With r²SCAN, we obtain for orthorhombic MgZrIn2 in Cmmm, no. 65 a reflectivity (450 nm) of 59 %, a reflectivity (550 nm) of 56 %, a reflectivity (633 nm) of 53 % and a reflectivity (650 nm) of 53 %.

With r²SCAN, we obtain for orthorhombic Cd2GeP4 in Pnma, no. 62 a mean atomic volume of 21.9 Å3/atom.

Calculations on monoclinic Sr11Cd6Sb12 in C2/m, no. 12 with r2SCAN+rVV10 yield a m*_DOS (electrons) of 1.0 m₀, a Nc at room temperature of 2.6e+19 per cm³, an energy separation to the next conduction band of 0.01 eV, an effective hole mass of 0.30 m₀, a m*_DOS,h of 0.47 m₀ and a valence band effective density of states Nv at room temperature of 8.1e+18 per cm³.

With r2SCAN+rVV10, we obtain for monoclinic Cs2Li2BaBr6 in C2/m, no. 12 a Li–Br nearest-neighbor distance of 2.38 Å, a Ba–Br nearest-neighbor distance of 3.15 Å and a Cs–Br nearest-neighbor distance of 3.61 Å.